Calculated properties

HSE03 gives the (010) surface of Sb4Se3Te3 in C2/m (8.3 Å film) a computed band gap of 1.47 eV. Experimentally, bulk Sb2Se1.5Te1.5 (alloy) has an optical gap of 0.09 eV (optical properties).
HSE06 gives HfTiO4 in I-4m2 a computed band gap of 3.72 eV. Experiment gives HfTiO4 (orthorhombic, Pbcn) an optical gap of 3.42 eV (nanostructure, nanocrystalline sputtered film, allowed indirect transition, optical transmission).
PBEsol predicts that the (010) face of TiW in Cmmm, orthorhombic (slab thickness = 9.0 Å) has a computed band gap of 0.00 eV.
rSCAN gives a sheet of 3R-TaS2 in R3m (2 layers) a computed band gap of 0.00 eV.
LAK predicts that the (100) face of strontium lanthanum gallate in I4mm, tetragonal (slab thickness = 7.7 Å) has a computed band gap of 3.36 eV.
LDA gives dipotassium hexachlorotungstate in Fm-3m, cubic a computed band gap of 0.00 eV.
HSE06 predicts that a free-standing 2D crystal of Sn2SSe3 in Pm, monoclinic (2L) has a computed band gap of 1.35 eV.
PBE+rVV10L gives a (100)-cut slab of TiMoSi2 (roughly 8 angstroms thick, using the ordered phase's crystallographic axes) a computed band gap of 0.00 eV.
r2SCAN+D3(BJ)-ATM gives Na5LiC6 in Imm2, orthorhombic a computed band gap of 3.74 eV.
PBE0@PBE gives the (11-20) face of ferroelectric lithium metatantalate in R3c, rhombohedral (slab thickness = 7.8 Å) a computed band gap of 5.57 eV. In the lab, bulk LiTaO3 (R3c) shows a band gap of 4.7 eV.
HSE06@PBE predicts that LaYGa2O6 in I-42m, tetragonal has a computed band gap of 5.50 eV.
HSE06@PBE predicts that GaAl2P2As in Imm2, orthorhombic has a computed band gap of 2.21 eV.
LDA gives GaBN2 in P3m1, trigonal a computed band gap of 3.49 eV.
rev-vdW-DF2 gives Mn2P2As3Br3 in P31m, trigonal a computed band gap of 0.00 eV.
r²SCAN gives the (001) face of rock-salt scandium(III) nitride (slab thickness = 6.8 Å) a computed band gap of 0.54 eV. In experiments on bulk ScN (Fm-3m), the band gap is 0.9 eV.
HSE06@PBE gives the (001) surface of PbF2 in P41212 (12.1 Å film) a computed band gap of 5.47 eV. In the lab, bulk PbF2 (phase not stated) shows a band gap of 5.8 eV (300 K).